DFT results

HSE gives GeHfO4 in No. 65 a calculated band gap E_g of 3.35 eV.
HSE predicts that AlBN2 in No. 115 (shear strain of +1.5% between the [100] and [001] directions) has a calculated band gap E_g of 4.44 eV.
HSE gives hafnium niobium nitride (HfNb2N3) in No. 187 a calculated band gap E_g of 0.00 eV.
AK13 gives NbSbP2O10 in No. 99 a calculated band gap E_g of 1.98 eV.
HSE predicts that delafossite copper aluminum oxide in No. 166 has a calculated band gap E_g of 3.50 eV.
HSE predicts that the Ta-Mn-Ir-Rh compound Ta2Mn2Ir3Rh in No. 69 (remark: doubtful: it relaxed to a cell whose proportions differ from the given one's by over 8%) has a calculated band gap E_g of 0.00 eV.
r²SCAN predicts that ordered V3Al0.5Ga0.5 in No. 200 (using the V6AlSn cell parameters) has a calculated band gap E_g of 0.00 eV.
MS-PBEl gives niobium platinum germanide (NbPt2Ge3) in No. 6 a calculated band gap E_g of 0.00 eV.
DFT-LDA gives lithium barium strontium phosphide (Li2BaSrP2) in No. 44 a calculated band gap E_g of 0.96 eV.
HSE gives SnCs2ClBr5 in No. 107 a calculated band gap E_g of 2.80 eV.
When unstrained ZnS (zincblende, F-43m) is measured, the band gap is 3.68 eV (300 K). evGW0@r2SCAN gives zinc-blende ZnS in F-43m (+2% biaxial strain in the (110) plane, other dimensions held) a calculated band gap E_g of 3.50 eV.
DSH predicts that Si3GeS6Se2 in No. 1 has a calculated band gap E_g of 3.98 eV.